| crystal | method | energy from the start [eV] |
|---|---|---|
| Si: the Si(001) surface with 6 O added, structure 3fc494 | PBEsol | 1.56 |